cubic La₃Ga [Pm-3m], r2SCAN structure
functional: r²SCAN with spin–orbit coupling
remark: the lattice has imaginary phonons at 295 K in one or more functionals
ballistic conductance per area (across the (001) plane): 0.652 ×10¹⁵ S/m²
ballistic conductance per area (across the (110) plane): 0.670 ×10¹⁵ S/m²
ballistic conductance per area (across the (111) plane): 0.678 ×10¹⁵ S/m²

amorphous Ga-Zn oxide (Ga:Zn = 1:2), Zn atom (bonded to 4 O; 3.92 Å from the defect) at interstitial H (charge +1; as a hydroxyl; nearest metals Ga at 2.4 Å, Zn at 2.5 Å, Zn at 2.6 Å, Ga at 2.8 Å and Zn at 3.1 Å)
functional: r2SCAN meta-GGA
remark: such values missed their lab check; a learned potential made the glass
quadrupole coupling C_Q of ⁶⁷Zn: 19.2 MHz
field-gradient asymmetry η: 0.44

vacant O site near the boundary between non-crystalline Al₂O₃ and non-crystalline InGa₃Zn₂O₈, 1.2 Å into the amorphous Al2O3 from interface 1, at a site bonded to 2 Al + 1 Ga
functional: HSE06 hybrid DFT
remark: one site in one model; one charge is only metastable; a nearby site is lower; a lower state of another sort isn't counted; includes a wider rearrangement of the stack; not converged with the cell's size; a lower structure may be missing; this method missed its lab check
transition level above valence band of amorphous Al2O3 (+2/0): 2.83 eV
transition level below conduction band of amorphous Al2O3 (+2/0): 2.61 eV

the reaction AlH(CH3)2* → AlH(CH3)* + CH3* on Al-terminated γ-TiAl(110)
functional: rev-vdW-DF2
remark: this method missed its lab check; only an estimate, as no saddle converged
activation barrier from the adsorbed reactant: 0.32 eV
energy of the transition state relative to the gas-phase reactant: -1.26 eV